Calculated properties

| Formula | Space group | Case | Theory | Result |
|---|---|---|---|---|
| HgPt2Te3 | P-3m1, no. 164 | (0001) plane strained biaxially by -2% | r2SCAN | cell length a 7.798 Å; lattice constant c 5.686 Å; mass per unit volume 10.80 g/cc; ⟨d_NN⟩ 2.671 Å; distance from platinum to the closest atom in its first coordination shell 2.621 Å; longest Pt bond length in the first coordination shell 2.879 Å |
| GeSiO4 | Fmmm, no. 69 | 12 GPa | r2SCAN | cell length a 5.351 Å; b-axis lattice constant 12.32 Å; lattice constant c 12.84 Å; mass per unit volume 2.586 g/cc; ⟨d_NN⟩ 1.603 Å; distance from oxygen to the closest atom in its first coordination shell 1.571 Å |
| ReMoS4 | P-6m2, no. 187 | 2 GPa | PBE+D3(BJ) | cell length a 3.114 Å; lattice constant c 11.72 Å; mass per unit volume 6.926 g/cc; ⟨d_NN⟩ 2.392 Å; distance from rhenium to the closest atom in its first coordination shell 2.393 Å; longest Re bond length in the first coordination shell 2.393 Å |
| In4S3Se3 | P2/m, no. 10 | (001) plane strained biaxially by -1.5% | r2SCAN+D3(BJ) | cell length a 6.606 Å; b-axis lattice constant 3.819 Å; lattice constant c 9.450 Å; mass per unit volume 5.519 g/cc; ⟨d_NN⟩ 2.600 Å; distance from indium to the closest atom in its first coordination shell 2.511 Å |